Computed values

isolated Pt adatom on Rh(111) under 1.5% biaxial compressive strain by transition-state theory on r2SCAN+rVV10 with PBEsol's prefactor (remark: not checked against measurements; the slab's magnetism may be an artefact) => rate per path of hopping in the easiest direction (25 °C) 6.1e+08 s⁻¹, rate per path of hopping in the easiest direction (100 °C) 2.9e+09 s⁻¹, rate per path of hopping in the easiest direction (250 °C) 1.7e+10 s⁻¹, rate per path of hopping in the easiest direction (400 °C) 4.7e+10 s⁻¹
cubic La₂O₃ [Ia3̄], interstitial K atom, chemical potentials referenced to the elemental phases by rev-vdW-DF2 with HSE06 band edges (remark: a lower state may be missing; not checked against measurements) => formation energy with Fermi level in mid gap 1.18 eV, most stable charge with Fermi level in mid gap 1 e
hexagonal Ti₃SiC₂ [P6₃/mmc], Bi diffusion by exchange with a vacancy, substituting for Si, as a complex with a vacant Si site by r²SCAN (remark: not checked against measurements) => solute-vacancy binding energy (positive if they attract) 0.11 eV
W substituting for Sc at the Al₃Sc(111)/N-terminated TiN(111) coincidence interface, substituting at the most open Sc lattice site, areal density one solute per 0.87 nm², 1:4 cell matching, rotation angle 0°, TiN in-plane strains of -3.4% and -3.4% by r²SCAN (remark: not checked against measurements; an idealized interface, with no sites tried inside the TiN) => segregation energy from a substitutional site in bulk Al3Sc (negative if bound) -0.37 eV
Zn₂SiO₄ in the amorphous state, reaction Zn-O + H2 → Zn-H + H-O of one molecule with one Zn-O bond, at one 3.4 Å bond picked for a low transition state, with the attacked Zn bonded to 3 O, and the leaving O to 1 Si and 1 Zn at angles of 107° and 120° to the bond, at the transition state by r2SCAN+rVV10 (remark: a learned potential made the glass; other bonds change too; reducing the cations instead may be far more favourable; the attacked bond doesn't fully break) => imaginary wavenumber with the rest of the glass held still 273 cm-1, distance from the attacked Zn to the leaving O 3.46 Å, distance from the attacked Zn to the molecule's attacking H 1.71 Å, distance from the molecule's attacking H to the transferred H 0.88 Å, distance from the leaving O to the transferred H 1.42 Å
Si(100)-(2×1):F with one F per dimer atom, etch step (*Ge)(*Si)(*SiF)SiF + F(g) → (*Ge)(*SiF)SiF2 + *Si• (F• breaking the Si-Si back bond; Ge in place of one of the site's Si neighbours), simulation cell of 1.18 nm² by rev-vdW-DF2//r2SCAN+rVV10 (remark: not checked against measurements) => reaction energy (from the separated reactants to the product) -3.86 eV
alpha-quartz SiO₂, complex of a F atom occupying an O lattice site and a Sn atom occupying a Si lattice site, total spin moment of 0 μB in the +1 charge state and 1 μB in the 0 charge state, with a metastable structure in the +1 charge state by r²SCAN (remark: it has rearranged away from the named sites; such barriers missed their lab check, and real ones can be far lower) => classical capture barrier from the configuration-coordinate curves (electron capture at charge +1) 1.35 eV, Marcus capture barrier (electron capture at charge +1) 0.49 eV, classical capture barrier from the configuration-coordinate curves (hole capture at charge 0) 0.38 eV, Marcus capture barrier (hole capture at charge 0) 0.15 eV
parallel bilayer of CdBr2 with its upper layer shifted 1/6 of the cell's long diagonal from AbC CaB stacking, labels start at the bottom plane, capital letters mark anions, AbC AbC stacking sits at 1/3 by r2SCAN+rVV10 (remark: not checked against measurements) => energy relative to AbC AbC stacking 39.68 meV per unit cell, interlayer spacing between the facing atomic planes 3.581 Å